(P_Se–V_Se) pair, both in one Se plane, in free-standing trigonal-prismatic (2H) monolayer WSe2 / rev-vdW-DF2 (remark: a lower bound, as the guest's own compounds aren't counted; not checked against measurements) / formation energy when neutral (W-rich, with P from black P) 2.47 eV / formation energy when neutral (Se-rich, with P from black P) 3.95 eV